Relaxed structures from a DFT study of one impact of a neutral 15 eV Ar atom on initially bare Cu(111), after adding 9.1 Cl per nm²; incident along the normal, aimed at a point 0.1 Å from the highest atom, on a line that passes 0.11 Å from Cl 1.6 Å above the top and 1.10 Å from Cu 0.4 Å below the top

They can include metastable forms, forms that only their symmetry keeps from distorting, and reference structures, such as a clean host or a free molecule. Many lattices were held, and may come from another functional. Learned potentials proposed many of the starting structures, and made any amorphous part.

A slab after an impact (18 Cl and 180 Cu atoms), relaxed in r2SCAN with the first 36 atoms held:
198
Lattice="13.0813 7.5525 0 -13.0813 7.5525 0 0 0 24.1" pbc="T T F"
Cu 0.727 1.259 2
Cu -1.453 2.518 2
Cu 2.907 2.518 2
Cu -3.634 3.776 2
Cu 0.727 3.776 2
Cu 5.087 3.776 2
Cu -5.814 5.035 2
Cu -1.453 5.035 2
Cu 2.907 5.035 2
Cu 7.267 5.035 2
Cu -7.994 6.294 2
Cu -3.634 6.294 2
Cu 0.727 6.294 2
Cu 5.087 6.294 2
Cu 9.448 6.294 2
Cu -10.174 7.553 2
Cu -5.814 7.553 2
Cu -1.453 7.553 2
Cu 2.907 7.553 2
Cu 7.267 7.553 2
Cu 11.628 7.553 2
Cu -7.994 8.811 2
Cu -3.634 8.811 2
Cu 0.727 8.811 2
Cu 5.087 8.811 2
Cu 9.448 8.811 2
Cu -5.814 10.07 2
Cu -1.453 10.07 2
Cu 2.907 10.07 2
Cu 7.267 10.07 2
Cu -3.634 11.329 2
Cu 0.727 11.329 2
Cu 5.087 11.329 2
Cu -1.453 12.588 2
Cu 2.907 12.588 2
Cu 0.727 13.846 2
Cu -0.728 1.268 4.05
Cu -2.907 2.52 4.05
Cu 1.447 2.519 4.047
Cu -2.911 5.033 4.043
Cu 5.804 5.025 4.042
Cu -9.445 6.295 4.04
Cu -5.089 6.287 4.04
Cu -0.714 6.294 4.045
Cu 3.632 6.286 4.041
Cu 7.995 6.292 4.037
Cu -11.637 7.554 4.026
Cu -2.901 7.552 4.024
Cu 5.815 7.553 4.023
Cu 10.183 7.555 4.046
Cu -9.445 8.805 4.041
Cu -5.087 8.819 4.041
Cu -0.715 8.804 4.041
Cu 3.634 8.819 4.038
Cu 7.997 8.813 4.038
Cu -2.909 10.073 4.042
Cu 1.453 10.069 4.046
Cu 5.809 10.08 4.041
Cu -0.731 11.323 4.049
Cu 3.63 11.337 4.047
Cu -2.908 12.588 4.049
Cu 1.445 12.586 4.039
Cu -0.729 13.846 4.046
Cu -5.092 3.77 4.051
Cu -0.731 3.784 4.055
Cu 3.629 3.765 4.052
Cu -7.267 5.037 4.053
Cu 1.454 5.033 4.055
Cu -7.258 7.552 4.05
Cu 1.466 7.551 4.053
Cu -7.268 10.067 4.051
Cu -5.095 11.335 4.051
Cu -10.906 6.296 6.043
Cu -2.175 6.294 6.043
Cu 6.531 6.291 6.041
Cu -4.356 7.553 6.04
Cu 4.36 7.552 6.041
Cu -10.904 8.806 6.047
Cu -2.175 8.807 6.041
Cu 6.534 8.815 6.041
Cu 0.002 0.004 6.054
Cu -2.17 1.272 6.086
Cu -0.013 2.543 6.086
Cu -2.195 3.781 6.093
Cu 2.166 3.769 6.098
Cu 6.522 3.776 6.083
Cu -8.717 5.049 6.083
Cu -4.375 5.013 6.078
Cu 0.009 5.048 6.098
Cu 4.341 5.008 6.081
Cu 8.721 5.05 6.08
Cu -6.528 6.284 6.089
Cu 2.19 6.279 6.09
Cu -8.695 7.547 6.076
Cu 0.034 7.548 6.079
Cu 8.743 7.553 6.066
Cu -6.527 8.821 6.087
Cu 2.193 8.821 6.08
Cu -8.719 10.049 6.083
Cu -4.372 10.096 6.079
Cu 0.005 10.055 6.08
Cu 4.347 10.096 6.075
Cu 8.72 10.057 6.082
Cu -2.195 11.327 6.086
Cu 2.164 11.335 6.076
Cu 6.524 11.329 6.085
Cu -0.016 12.568 6.076
Cu -2.17 13.839 6.083
Cu 0.716 1.283 8.073
Cu 2.905 2.512 8.116
Cu -1.452 5.042 8.118
Cu 7.26 5.034 8.1
Cu -3.64 6.275 8.059
Cu 5.067 6.275 8.063
Cu -10.156 7.549 8.064
Cu -1.425 7.55 8.06
Cu 2.904 7.549 8.111
Cu -5.803 7.555 8.11
Cu 7.285 7.554 8.052
Cu 11.634 7.559 8.107
Cu -3.638 8.832 8.059
Cu 5.073 8.83 8.06
Cu -1.454 10.067 8.105
Cu 7.258 10.072 8.105
Cu 2.905 12.586 8.103
Cu 0.714 13.827 8.067
Cu -1.481 2.558 8.187
Cu -3.659 3.742 8.178
Cu 5.063 3.735 8.171
Cu 0.7 3.814 8.211
Cu -5.837 5.001 8.19
Cu 2.881 4.995 8.204
Cu -7.95 6.293 8.18
Cu 0.772 6.291 8.204
Cu 9.487 6.296 8.171
Cu -7.954 8.807 8.17
Cu 0.771 8.812 8.17
Cu 9.483 8.817 8.167
Cu -5.838 10.106 8.183
Cu 2.886 10.103 8.164
Cu 0.702 11.295 8.165
Cu -3.657 11.369 8.187
Cu 5.065 11.367 8.188
Cu -1.479 12.556 8.181
Cu -11.637 7.551 10.035
Cu -2.902 7.55 10.029
Cu 5.812 7.553 10.028
Cu -0.682 1.257 10.102
Cu 1.469 2.481 10.112
Cu -2.922 5.072 10.099
Cu 5.798 5.081 10.09
Cu -9.488 6.297 10.093
Cu -5.048 6.32 10.096
Cu -0.77 6.305 10.111
Cu 3.66 6.323 10.11
Cu 7.952 6.309 10.081
Cu -9.474 8.767 10.098
Cu -5.031 8.802 10.102
Cu -0.761 8.775 10.088
Cu 3.674 8.799 10.088
Cu 7.96 8.776 10.089
Cu -2.897 10.032 10.096
Cu 5.821 10.023 10.1
Cu 1.433 12.626 10.096
Cu -0.7 13.879 10.098
Cu -5.101 3.765 10.279
Cu -0.732 3.785 10.3
Cu 3.627 3.769 10.277
Cu -7.248 7.548 10.261
Cu 1.458 7.546 10.283
Cu 10.185 7.554 10.255
Cu -5.089 11.345 10.285
Cu -0.743 11.325 10.261
Cu 3.631 11.334 10.27
Cu -2.916 2.514 10.518
Cu -7.264 5.027 10.461
Cu 1.447 5.039 10.53
Cu -7.265 10.07 10.495
Cu 1.447 10.067 10.46
Cu -2.91 12.595 10.451
Cl -1.664 1.046 12.067
Cl 0.804 3.206 12.091
Cl -2.277 4.331 12.079
Cl 6.444 4.338 12.066
Cl -5.379 5.387 12.066
Cl 3.336 5.388 12.084
Cl -8.517 6.499 12.061
Cl 0.185 6.498 12.092
Cl 8.918 6.494 12.054
Cl -6.019 8.607 12.064
Cl 2.696 8.604 12.058
Cl -9.166 9.718 12.063
Cl -0.443 9.72 12.054
Cl 8.268 9.708 12.068
Cl -3.556 10.764 12.068
Cl 5.167 10.773 12.068
Cl 2.083 11.877 12.063
Cl -1.027 12.934 12.064
